Computed values

compound	space group	case	theory	result
Cu3Co4AuO8	P-6m2	temperature: 300	r²SCAN+U	r²SCAN+U Boltzmann transport lattice thermal conductivity κ_lat along [001] at 300 K 41.40 W m-1 K-1
Ni2O3	R-3	-	r²SCAN+U	V/N 9.1 Å^3/atom
Ru3Ta2Sc2Ge	Pn-3m	element: Ge	a learned potential, harmonic, on a structure that the potential relaxed and DFT didn't	minimum optical mode frequency at Γ from a machine-learning force field (MLFF, imaginary modes negative) -30 cm⁻¹; ω_max(Γ) (MLIP, no LO-TO splitting) 308 cm⁻¹; minimum phonon frequency over cell-doubling q-points with a machine-learned interatomic potential (negative values denote imaginary frequencies) 63 cm⁻¹; largest imaginary phonon frequency from a machine-learning potential (given as negative, 0 if none) -30 cm⁻¹; maximum phonon frequency (machine-learning potential) 309 cm⁻¹
BeSiO3	Cc	temperature: 300	Boltzmann equation in r²SCAN	isotropic average of the lattice thermal conductivity tensor at 300 K (Boltzmann transport, r2SCAN meta-GGA) 27.81 W m-1 K-1; r2SCAN phonon thermal conductivity κ_ph in the direction of poorest heat conduction at 300 K 24.1 W m-1 K-1; ratio of largest to smallest principal lattice thermal conductivity at 300 K from the phonon Boltzmann equation at the r²SCAN level 1.41; mean relative spectral width of the phonon modes at 300 K from Boltzmann transport theory at the r²SCAN level 0.87 %; off-diagonal share of the lattice thermal conductivity at 300 K from r2SCAN Boltzmann transport 0.86 %
SnRhSbO6	Cmmm	-	r2SCAN	bulk modulus 221 GPa
Co3V2MgSb3	Imm2	-	r²SCAN with the gap of HSE06, with independent particles	film extinction coefficient at 365 nm 3.27; thin-film refractive index (n) at λ = 365 nm 3.65
FeZn3B6O13	Cm	-	r²SCAN+U	V/N 9.1 Å^3/atom
IrB	P-6m2	-	PBEsol	heat of formation -0.21 eV per atom
Ag4Cs7	C2/m	spin-orbit: if heavy	anisotropic Eliashberg theory in r²SCAN	anisotropic Migdal–Eliashberg critical temperature T_c (r²SCAN, SOC-corrected where applicable) 0.0 K
Ni4VO8PF2	P21/c	-	r2SCAN	V/N 11.0 Å^3/atom
SnIn4Te4	I-4	temperature: 600, bands: hse06, carriers: electrons, doping: 19	r²SCAN's bands fitted to HSE06's (with spin-orbit coupling)	HSE06 band gap of the underlying bands, including spin–orbit coupling 1.00 eV
HfAs2S2	P-3m1	-	r²SCAN+rVV10	G 25 GPa; Young's modulus E 59 GPa